## the gas-phase reaction BCl2(NC4H8) → BCl2 + NC4H8, NC4H8: pyrrolidino
a collision-limit estimate on CCSD(T)//PBE0-D3(BJ) results
remark: not checked against measurements
log10 of an upper bound on the high-pressure rate constant in s⁻¹ (200 °C): -38.1
log10 of an upper bound on the high-pressure rate constant in s⁻¹ (300 °C): -27.9
log10 of an upper bound on the high-pressure rate constant in s⁻¹ (400 °C): -20.8

## gaseous Pd(allyl)(hfac), hfac: hexafluoroacetylacetonato
PBE0-D3(BJ) results
dipole moment: 4.11 D
HOMO energy: -7.40 eV
theoretical HOMO-LUMO gap: 5.05 eV
zero-point energy: 364.8 kJ/mol
standard entropy at 298 K: 549 J/(mol K)
harmonic wavenumber of the strongest infrared band: 1195 cm-1